DFT results

tetragonal ordered Sn₀.₂₅Si₀.₂₅Ge₀.₅ (P4̄m2, #115) by PBE → D(E) averaged from about 0.4 eV below to about 0.4 eV above EF 0.060 states/eV per atom, G_VRH 39.11 GPa, VRH Young's modulus 95.46 GPa, mixing energy relative to SnGe and SiGe in the F4̄3m structure 48.47 meV/atom